r²SCAN run on monoclinic NaSrNbVO6 (#4) finished: largest atomic moment = 0.66 μB, magnetisation = 0.00 T, lead of parallel spins over the best other order = -30 meV per magnetic atom